With HSE, we obtain for Li on Hf's site in monoclinic HfO2 (P21/c) (net spin 0 μB at charge -1 and 1 μB at charge -2, in a metastable form at charge -2) (remark: one charge is never the lowest (negative U); such values missed their lab check) an E_rel (q = -2, from the q = -1 geometry) of 3.97 eV.